First-principles data

According to r2SCAN+rVV10, a 6-atom In nanocluster on Mo(110) with O occupying threefold hollows in a (2×1) superstructure at 50% of a monolayer (minimum-energy surface-parallel geometry) has a r$_{min}$(In-In) within the cluster of 3.06 Å, a shortest distance to a surface O atom of 2.38 Å, a Q$_{Bader}$ of the cluster of 2.06 e, a Hirshfeld net spin population N↑ − N↓ of the cluster of 0.0 μ_B and an adhesion energy from a single-point free-cluster reference at the supported geometry (positive if bound) of 11.00 eV.